When the Br$_{S}$ defect (next to 1 Pb, 3 Rb and 2 Th) in Rb$_{2}$ThPbS$_{4}$ (space group P2/m) (Br doping level: 6.25%) is calculated with MS1, the total spin moment m$_{s}$ of the cell is 0.998 Bohr magnetons and the largest on-site spin moment is 0.143 Bohr magnetons.

When the neutral V$_{Ag}$ defect in Ag$_{2}$HgO$_{4}$ (space group I4$_{1}$/a) (28-atom simulation cell) is calculated with PBEsol+SOC, the total spin moment m$_{s}$ of the cell is 2.967 Bohr magnetons, the largest on-site spin moment is 0.416 Bohr magnetons and the largest absolute orbital contribution to an atom's magnetic moment is 0.051 Bohr magnetons.

When the Cr$_{V}$ defect in CaV$_{2}$O$_{6}$ (calcium metavanadate) (space group C2/m) (Cr doping level: 8.33%) is calculated with DFT-PBEsol, the total spin moment m$_{s}$ of the cell is 1 Bohr magnetons and the largest on-site spin moment is 0.737 Bohr magnetons.

We ran PBEsol+D3 on the neutral Cl$_{S}$ defect in Ba$_{3}$InS$_{4}$Cl (space group I4/mcm) (36-atom simulation cell) and found that its total spin moment m$_{s}$ of the cell is 1 Bohr magnetons and its largest on-site spin moment is 0.386 Bohr magnetons.

When vanadium replacing Si in β-tungsten disilicide (substitution level 1/18) is calculated with revM06 (remark: doubtful), the total spin moment m$_{s}$ of the cell is 0.500 Bohr magnetons and the largest on-site spin moment is 1.104 Bohr magnetons.

We ran TASK on the Br$_{S}$ defect in RbAuZnS$_{2}$ (space group C2/m) (substitution level 1/12) and found that its total spin moment m$_{s}$ of the cell is 0.997 Bohr magnetons and its largest on-site spin moment is 0.275 Bohr magnetons.

We ran DFT (LDA) on the B$_{C}$ defect in eitelite Na$_{2}$MgC$_{2}$O$_{6}$ (substitution level 1/8) and found that its total spin moment m$_{s}$ of the cell is 0.999 Bohr magnetons and its largest on-site spin moment is 0.177 Bohr magnetons.

When Al substituting for Fe in FePO4 (space group C2221) (1 in 4) is calculated with DFT-PBEsol (remark: not the ground state), the total spin moment m$_{s}$ of the cell is 15 Bohr magnetons and the largest on-site spin moment is 3.753 Bohr magnetons.

We ran DFT-PBEsol on the P$_{Se}$ defect in NaYSSe (space group R3m) (substitution level 1/7) (remark: doubtful: the moment doesn't fit the electron count, so bands are partly filled on this k-mesh) and found that its total spin moment m$_{s}$ of the cell is 0.600 Bohr magnetons and its largest on-site spin moment is 0.246 Bohr magnetons.

We ran rVV10 on the Sb$_{S}$ defect (site 1 of 8) in HfZr$_{2}$SnS$_{8}$ (space group P3m1) (substitution level 1/24) (remark: doubtful: the moment doesn't fit the electron count, so bands are partly filled on this k-mesh) and found that its total spin moment m$_{s}$ of the cell is 0.750 Bohr magnetons and its largest on-site spin moment is 0.166 Bohr magnetons.

When the Ge$_{N}$ defect in LiBeN (space group P2$_{1}$/c) (substitution level 1/16) is calculated with optB88-vdW, the total spin moment m$_{s}$ of the cell is 1 Bohr magnetons and the largest on-site spin moment is 0.282 Bohr magnetons.

When the Gd$_{Ba}$ defect (site 2 of 2) in Ba$_{3}$Zr$_{2}$TiO$_{9}$ (space group P$\bar{3}$m1) (substitution level 1/9) is calculated with DFT-PBEsol (remark: doubtful), the total spin moment m$_{s}$ of the cell is 6.288 Bohr magnetons and the largest on-site spin moment is 6.748 Bohr magnetons.